orthorhombic Cu1 Ga4 Pt1 Sc2 (001) surface [Amm2, no. 38], top layer Pt, then 2 Ga
functional: r2SCAN
vacuum work function: 4.5 eV

BaRh2GeP [I4mm], (001) surface, ending in half a plane of Ba over P
functional: r2SCAN
vacuum work function: 1.7 eV